Within optB86b-vdW, S6 Sn1 Ta1 Zr1 [Cm] (remark: doubtful: it includes the strain energy of another functional's geometry) is found to have an E_form of -1.1 eV/atom.